Computed values

HfC (Fm-3m), (111) facet, C termination, Hf site 0.67 Å deeper than the outermost atom, 16.1 Å slab with Hf-terminated back face, cleaved at a 1.34 Å interplanar gap, geometry optimized with 1×1 periodicity by DFT (r2SCAN) (remark: r2SCAN probably overstates the clean faces' magnetism; may depend on the slab's thickness) -> outward displacement from the bulk site -0.09 Å, lateral displacement from the bulk site 0.00 Å, Bader charge 1.92 e, shortest Hf-C distance 2.009 Å, atomic magnetic moment 0.01 μB